Calculated properties

HSEsol run on ZrNiCuAl [P-6m2] (remark: doubtful: it includes the strain energy of another functional's geometry) finished: E − E(F-43m) = 28.86 meV per atom
PBEsol run on Ga4P2AsSb [Pmm2] finished: heat of formation = -0.26 eV per atom
r2SCAN+D3(BJ) run on AuOCl [P-1] finished: heat of formation = -0.11 eV per atom
PET-OMat-S (machine-learned potential) run on RbCa4P2As [P4/mmm] finished: heat of formation = -0.88 eV per atom
PET-OMat-S (machine-learned potential) run on Zr5Ga [Cmmm] finished: lowest ω_opt(Γ) (< 0 if imaginary) = 96.42 cm^-1
PET-MAD-S 1.6 (machine-learned potential) run on Ba2Au3Pb [Pmm2], on the lattice of Ba2Au3Ge (remark: without LO-TO splitting) finished: maximum zone-center phonon frequency (no LO-TO splitting) = 168 cm^-1
LC-ωPBE run on SnSi2Ge3 [Cm], +2% biaxial strain in the (001) plane finished: theoretical energy gap = 4.66 eV
PBEsol run on HfZrSc2Ga4Sb4 [I4mm] finished: bulk elastic modulus = 81 GPa